Computed values

PET-OMat-S (machine-learned potential) gives monoclinic Zr2Ti2Ge3 in C2/m a shear modulus (Hill average) of 19.56 GPa, a Young's modulus (Hill average) of 52.26 GPa, a Poisson's ratio (Hill average) of 0.336, a longitudinal speed of sound in a polycrystal of 3.693 km/s, a transverse speed of sound in a polycrystal of 1.835 km/s and an elastic Debye temperature of 224.9 K. SevenNet-0 (machine-learned potential) predicts that rhombohedral ErPdO2 in R-3m has a shear modulus (Hill average) of 26.24 GPa, a Young's modulus (Hill average) of 73.25 GPa, an elastic constant C11 of 146.2 GPa, an elastic constant C12 of 73.17 GPa, an elastic constant C13 of 102.3 GPa and an elastic constant C33 of 274.7 GPa. rev-vdW-DF2 gives trigonal In6Te2Se3S in P3m1 a shear modulus (Hill average) of 14.06 GPa, a Young's modulus (Hill average) of 35.47 GPa, an elastic constant C11 of 58.53 GPa, an elastic constant C12 of 18.26 GPa, an elastic constant C13 of 12.47 GPa and an elastic constant C33 of 31.32 GPa. SevenNet-l3i5 (machine-learned potential) gives rhombohedral ZnAl2SnO6 in R3 (ordered R3 structure with 77% unlike-atom pairs) a shear modulus (Hill average) of 80.95 GPa, a Young's modulus (Hill average) of 211.9 GPa, an elastic constant C11 of 341.6 GPa, an elastic constant C12 of 150.5 GPa, an elastic constant C13 of 99.40 GPa and an elastic constant C33 of 296.3 GPa.